MnFe2Ni5 in C222, +3% biaxial strain in the (001) plane by MACE-MPA-0 (machine-learned potential) => mean atomic volume 12 Å³ per atom